Calculations on gaseous GeCl3(OAc) (name: (acetato)trichlorogermane) with ωB97X-D3(BJ) yield a zero-point energy EZP of 1.542 eV.